## NbScSi<sub>4</sub>(110) slab (F222), 4.2 Å slab
PBE results
work function: 3.70 eV